Calculations on an In atom (bonded to 5 O; to 6 O without the defect; 3.02 Å from the defect) at interstitial H (charge -1; as H on metal; nearest metals Zn at 1.8 Å, In at 1.8 Å, In at 2.8 Å, Ga at 2.9 Å and In at 3.0 Å) in amorphous In-Ga-Zn-O (In:Ga:Zn = 4:1:1) with r2SCAN meta-GGA (remark: not checked against measurements; a learned potential made the glass; usually not the lowest form at this charge; without the cell's charged background, about 0.2 eV higher per unit of positive charge; with the core hole its sign may differ) yield a ΔEB(In 1s, initial state) with respect to the pristine-film In average of -0.10 eV and an In 1s BE shift (initial state only, same atom, defective minus pristine) of 0.05 eV.
With r2SCAN meta-GGA, we obtain for an In atom (bonded to 6 O; 3.76 Å from the defect) at an O vacancy holding one H (charge -1; as H on metal; the missing O was bonded to 1 In, 1 Ga and 2 Zn; nearest metals Ga at 2.0 Å, In at 2.1 Å, Zn at 2.3 Å, Zn at 2.4 Å and In at 3.6 Å) in amorphous InGaZnO4 (a-InGaZnO4) (remark: not checked against measurements; a learned potential made the glass; it may ionize in a larger cell; metals trap two of the electrons, and in HSE06 such forms are almost never as stable as charge +1; without the cell's charged background, about 0.2 eV higher per unit of positive charge; with the core hole its sign may differ) a ΔEB(In 1s, initial state) with respect to the pristine-film In average of -0.54 eV and an In 1s BE shift (initial state only, same atom, defective minus pristine) of -0.28 eV.